Computed values

As measured, bulk Si3N4 (amorphous) has a band gap of 5.0 eV (approximate value). Calculations on the (0001) surface plane of beta-trisilicon tetranitride (7.3 Å thick layer) with DFT-PBE yield a calculated band-gap energy of 1.92 eV.